DFT results

We ran PET-MAD-S 1.6+D3(BJ) (machine-learned potential) on tetragonal yttrium orthoniobate (YNbO4) (I41/amd) and found that its Voigt–Reuss–Hill shear modulus is 46.09 GPa, its modulus of elasticity (Hill average) is 124.1 GPa, its elastic modulus C11 is 238.8 GPa, its elastic modulus C12 is 71.93 GPa, its elastic modulus C13 is 79.61 GPa and its elastic modulus C33 is 274.7 GPa.
When tetragonal Ti2V2GeSi (P4mm) is calculated with MACE-MPA-0 (machine-learned potential), the Voigt–Reuss–Hill shear modulus is 69.79 GPa, the modulus of elasticity (Hill average) is 180.9 GPa, the elastic modulus C11 is 192.6 GPa, the elastic modulus C12 is 164.1 GPa, the elastic modulus C13 is 76.00 GPa and the elastic modulus C33 is 314.4 GPa.